Within PBE0-D3(BJ), the gas-phase reaction FeF2 → FeF + F is found to have a Fe-F bond length to the leaving ligand in the reactant of 1.748 Å, a total Wiberg-Mayer bond order to the dissociating ligand of 0.54, a relaxed force constant of the breaking bond of 406 N/m, a sum of Bader atomic charges over the leaving ligand in the reactant of -0.72 e and a non-ZPE-corrected dissociation energy to fragments in their unrelaxed geometries of 548 kJ/mol.